First-principles data

crystal  symmetry  system  theory  result
LiNbO3 (LN)  C2/c  -  DFT (r2SCAN)  smallest interatomic separation 1.878 Å
BiScSSeTe  -  atomically thin sheet  DFT (PBE)  average electron effective mass 0.39 m_0
Cs2Y2Cd2Te5Se  Amm2  -  PET-OMat-S+D3(BJ) (machine-learned potential)  formation energy from the elements -1.13 eV atom⁻¹
Si3GeSn2  I-4m2  (100) surface, 4.1 Å film, hydrogen-capped  DFT (PBEsol)  calculated Eg (direct) 1.339 eV